[B2GP-PLYP-D3(BJ)//ωB97X-D3(BJ)] the gas-phase dissociative ionization e⁻ + TeMe(OtBu) → Te(OtBu)⁺ + CH3 + 2 e⁻ (remark: not checked against measurements): reaction threshold energy from thermochemistry at 0 K = 10.00 eV
[PBE0-D3(BJ)//ωB97X-D3(BJ)] gas-phase ion-pair formation e⁻ + Te(NH2)(OtBu) → Te(NH2)⁻ + OtBu⁺ (rearranged) + e⁻ (remark: not checked against measurements): reaction threshold energy from thermochemistry at 0 K = 6.66 eV
[CCSD(T)//ωB97X-D3(BJ)] gas-phase dissociative ionization e⁻ + Ge(OMe)4 → Ge(OMe)3 + OCH3⁺ (rearranged) + 2 e⁻ (remark: not checked against measurements): reaction threshold energy from thermochemistry at 0 K = 11.21 eV
[r2SCAN-D4//ωB97X-D3(BJ)] the gas-phase dissociative ionization e⁻ + Co(vtms)(CO)2(NO) → Co(vtms)(CO)2 + NO⁺ + 2 e⁻, vtms: vinyltrimethylsilane (remark: not checked against measurements): reaction threshold energy from thermochemistry at 0 K = 11.63 eV
[ωB97M-V//ωB97X-D3(BJ)] gas-phase ion-pair formation e⁻ + Nb(O)HEt2 → Nb(O)HEt⁻ (rearranged) + C2H5⁺ + e⁻ (remark: not checked against measurements): reaction threshold energy from thermochemistry at 0 K = 9.75 eV
[PBE0-D3(BJ)//ωB97X-D3(BJ)] the gas-phase dissociative ionization e⁻ + V(NtBu)F3 → VF3 + NtBu⁺ (rearranged) + 2 e⁻ (remark: not checked against measurements; the double hybrid and the other functionals disagree): reaction threshold energy from thermochemistry at 0 K = 9.43 eV
[PBE0-D3(BJ)//ωB97X-D3(BJ)] the gas-phase dissociative ionization e⁻ + NbCl4(OiPr) → NbCl3(OiPr) + Cl⁺ + 2 e⁻ (remark: not checked against measurements): reaction threshold energy from thermochemistry at 0 K = 16.19 eV
[PBE0-D3(BJ)//ωB97X-D3(BJ)] gas-phase electron-impact dissociative ionization Cr(OAc)3 + e⁻ → OAc⁺ (rearranged) + Cr(OAc)2 + 2e⁻ (remark: not checked against measurements): reaction threshold energy from thermochemistry at 0 K = 11.23 eV
[ωB97M-V//ωB97X-D3(BJ)] gas-phase process ScCl3·py + e⁻ → [ScCl2·py]⁺ + Cl⁻ + e⁻, py: pyridine (remark: not checked against measurements): reaction threshold energy from thermochemistry at 0 K = 7.42 eV
[r2SCAN-D4//ωB97X-D3(BJ)] gas-phase ion-pair formation e⁻ + Sn(NMe2)2 → Sn(NMe2)⁻ + NMe2⁺ (rearranged) + e⁻ (remark: not checked against measurements): reaction threshold energy from thermochemistry at 0 K = 7.58 eV
[PBE0-D3(BJ)//ωB97X-D3(BJ)] gas-phase ion-pair formation e⁻ + SiF3(iPr-amd) → SiF3⁻ + iPr-amd⁺ (rearranged) + e⁻, iPr-amd: N,N'-diisopropylacetamidinato (remark: not checked against measurements): reaction threshold energy from thermochemistry at 0 K = 7.93 eV
[ωB97M-V//ωB97X-D3(BJ)] the gas-phase dissociative electron attachment e⁻ + Co(C2Me2)(CO)2(NO) → Co(C2Me2)(CO)(NO)⁻ + CO, C2Me2: 2-butyne (remark: not checked against measurements; the double hybrid and the other functionals disagree; spin-contaminated): reaction threshold energy from thermochemistry at 0 K = -0.07 eV
[ωB97M-V//ωB97X-D3(BJ)] gas-phase ion-pair formation e⁻ + BH(iPr)2 → B(iPr)2⁺ + H⁻ + e⁻ (remark: not checked against measurements): reaction threshold energy from thermochemistry at 0 K = 9.27 eV
[ωB97M-V//ωB97X-D3(BJ)] gas-phase dissociative electron attachment e⁻ + MoCl2(NCMe)2 → MoCl(NCMe)2 + Cl⁻, NCMe: acetonitrile (remark: not checked against measurements): reaction threshold energy from thermochemistry at 0 K = -0.34 eV
[r2SCAN-D4//ωB97X-D3(BJ)] the gas-phase dissociative ionization e⁻ + TePhCl → TeCl + Ph⁺ + 2 e⁻ (remark: not checked against measurements): reaction threshold energy from thermochemistry at 0 K = 10.73 eV
[ωB97M-V//ωB97X-D3(BJ)] gas-phase dissociative electron attachment e⁻ + CrO2(OH)(OtBu) → CrO(OH)(OtBu) + O⁻ (remark: not checked against measurements; the double hybrid and the other functionals disagree): reaction threshold energy from thermochemistry at 0 K = 2.46 eV
[ωB97M-V//ωB97X-D3(BJ)] the gas-phase dissociative ionization e⁻ + MnCp(CO)(SMe2) → Mn(CO)(SMe2)⁺ + Cp + 2 e⁻ (remark: not checked against measurements): reaction threshold energy from thermochemistry at 0 K = 8.83 eV
[r2SCAN-D4//ωB97X-D3(BJ)] the gas-phase dissociative ionization e⁻ + Pd(OH)(hfac) → Pd(hfac)⁺ + OH + 2 e⁻, hfac: hexafluoroacetylacetonato (remark: not checked against measurements): reaction threshold energy from thermochemistry at 0 K = 11.00 eV
[ωB97M-V//ωB97X-D3(BJ)] the gas-phase dissociative ionization e⁻ + MoCl(NMe2) → MoCl + NMe2⁺ (rearranged) + 2 e⁻ (remark: not checked against measurements): reaction threshold energy from thermochemistry at 0 K = 8.68 eV
[ωB97M-V//ωB97X-D3(BJ)] dissociative electron ionisation of an isolated Cr(CO)4(PF3) molecule into Cr(CO)4⁺, neutral PF3 and 2 outgoing electrons (remark: not checked against measurements; far from the other functionals; a ground state's spin is unsure): reaction threshold energy from thermochemistry at 0 K = 7.75 eV
[r2SCAN-D4//ωB97X-D3(BJ)] the gas-phase dissociative ionization e⁻ + ScCl2(OSiMe3) → ScCl(OSiMe3)⁺ (rearranged) + Cl + 2 e⁻ (remark: not checked against measurements): reaction threshold energy from thermochemistry at 0 K = 11.23 eV
[CCSD(T)//ωB97X-D3(BJ)] gas-phase reaction e + Pt(C2H4)(CO)2 → CO⁺ + Pt(C2H4)(CO) + 2e (remark: not checked against measurements): reaction threshold energy from thermochemistry at 0 K = 15.26 eV
[PBE0-D3(BJ)//ωB97X-D3(BJ)] gas-phase dissociative electron attachment e⁻ + SbH2(NHtBu) → SbH(NHtBu)⁻ + H (remark: not checked against measurements): reaction threshold energy from thermochemistry at 0 K = 1.49 eV
[PBE0-D3(BJ)//ωB97X-D3(BJ)] gas-phase dissociative electron attachment e⁻ + TiF4(NCMe) → TiF3(NCMe)⁻ (rearranged) + F, NCMe: acetonitrile (remark: not checked against measurements): reaction threshold energy from thermochemistry at 0 K = 3.27 eV
[r2SCAN-D4//ωB97X-D3(BJ)] the gas-phase dissociative ionization e⁻ + Co(CO)2(NO)(SMe2) → Co(CO)(NO)(SMe2) + CO⁺ + 2 e⁻ (remark: not checked against measurements): reaction threshold energy from thermochemistry at 0 K = 15.61 eV
[r2SCAN-D4//ωB97X-D3(BJ)] the gas-phase ion-pair formation e⁻ + Mo(C2Me2)(CO)5 → Mo(C2Me2)(CO)4⁻ + CO⁺ + e⁻, C2Me2: 2-butyne (remark: not checked against measurements): reaction threshold energy from thermochemistry at 0 K = 13.90 eV
[PBE0-D3(BJ)//ωB97X-D3(BJ)] the gas-phase ion-pair formation e⁻ + PtCpMe3 → PtMe3⁺ + Cp⁻ + e⁻ (remark: not checked against measurements): reaction threshold energy from thermochemistry at 0 K = 7.92 eV
[PBE0-D3(BJ)//ωB97X-D3(BJ)] gas-phase dissociative ionization e⁻ + MnCp(CO)2(N2) → MnCp(CO)(N2) + CO⁺ + 2 e⁻ (remark: the double hybrid and the other functionals disagree; a ground state's spin is unsure): reaction threshold energy from thermochemistry at 0 K = 15.71 eV
[CCSD(T)//ωB97X-D3(BJ)] gas-phase dissociative ionization e⁻ + GeCl2(NEtMe) → GeCl2 + NEtMe⁺ (rearranged) + 2 e⁻ (remark: not checked against measurements): reaction threshold energy from thermochemistry at 0 K = 6.50 eV
[r2SCAN-D4//ωB97X-D3(BJ)] the gas-phase dissociative electron attachment e⁻ + YPhCl2 → YPhCl + Cl⁻ (remark: not checked against measurements): reaction threshold energy from thermochemistry at 0 K = 1.78 eV
[r2SCAN-D4//ωB97X-D3(BJ)] the gas-phase dissociative ionization e⁻ + CoCp(SMe2) → Co(SMe2) + Cp⁺ + 2 e⁻ (remark: not checked against measurements; a ground state's spin is unsure): reaction threshold energy from thermochemistry at 0 K = 12.06 eV
[PBE0-D3(BJ)//ωB97X-D3(BJ)] the gas-phase dissociative electron attachment e⁻ + BCl2(NiPr2) → BCl2 + NiPr2⁻ (remark: not checked against measurements): reaction threshold energy from thermochemistry at 0 K = 4.41 eV